{"compound": "Y2Zr2N3", "space_group": "C2/m", "method": "r²SCAN", "interband ε2 (0.5 eV)": 45, "interband ε2 (0.75 eV)": 33, "interband ε2 (1 eV)": 23, "interband ε2 (1.25 eV)": 21, "interband ε2 (1.5 eV)": 15, "interband ε2 (2 eV)": 9.5}
{"compound": "Zn₄Ir₃Ni", "space_group": "I4/mmm, #139", "method": "r²SCAN", "states at Fermi level with spin-orbit coupling [per eV per atom]": 0.51, "cohesive energy with spin-orbit coupling [eV/atom]": 3.90}
{"compound": "PdNdSb", "space_group": "P6₃/mmc, #194", "method": "r²SCAN", "field gradient Vzz (Pd) [×10²¹ V/m²]": 11.3, "field gradient's asymmetry (Pd)": 0.00, "quadrupole coupling size (Pd) [MHz]": 180, "highest NQR line (Pd) [MHz]": 53.9, "field gradient Vzz (Sb) [×10²¹ V/m²]": -7.71, "field gradient's asymmetry (Sb)": 0.00}
{"compound": "NiCuRb₂O₄", "space_group": "Fdd2, #43", "method": "r²SCAN+U", "volume [Å³/atom]": 21}
{"compound": "Mg2Ir2Ge", "space_group": "P4/mbm", "method": "r²SCAN", "mean interband ε2 from 800 to 2500 nm": 9.9}
{"compound": "C₁₆H₃₀Si₂", "space_group": "P1̄, #2", "method": "r²SCAN+rVV10 shifted to the HSE06 gap", "refractive index at 589 nm (at 36° from c)": 1.58, "refractive index at 589 nm (at 28° from b)": 1.60, "refractive index at 589 nm (at 55° from a)": 1.92}
{"compound": "Nb2Ni3Pt3", "space_group": "R32", "method": "r²SCAN", "volume [Å³/atom]": 14}
{"compound": "TlPdLa", "space_group": "P6̄2m, #189", "method": "r²SCAN", "resistivity times mean free path along worst axis [×10⁻¹⁶ Ω m²]": 26.5}
{"compound": "Mn5FeO12", "space_group": "C2/m", "method": "r²SCAN+U+rVV10", "magnetic moment [μB/atom]": 0.9}
{"compound": "Ba6Se3SCl2", "space_group": "C2/m", "method": "r²SCAN+rVV10", "formation energy [eV/atom]": -2.4}
{"compound": "TiYBa₂O₆", "space_group": "Fm3̄m, #225", "method": "r²SCAN", "magnetisation [T]": 0.079, "spin polarisation at Fermi level [%]": -100}
{"compound": "Ga₂AgSr", "space_group": "Cmcm, #63", "method": "r²SCAN", "plasma frequency [eV]": 4.18, "rms Fermi velocity [×10⁵ m/s]": 6.50, "resistivity times mean free path [×10⁻¹⁶ Ω m²]": 19.3, "lowest plasma frequency [eV]": 3.92, "highest plasma frequency [eV]": 4.62, "resistivity times mean free path along best axis [×10⁻¹⁶ Ω m²]": 16.1}